Calculated properties

DFT (LDA) gives the (112̄0) trigonal In₂AlPSb₂ surface (P3m1, No. 156) (t_film = 4.4 Å) (remark: doubtful: it includes the strain energy of another functional's geometry) a surface energy of 0.4 J/m2.
DFT (PBEsol) gives Sn substituting for In (next to 4 As) in In2AlAs2Sb (Imm2) (1 in 10) (remark: doubtful) a substitution energy of 0.6 eV.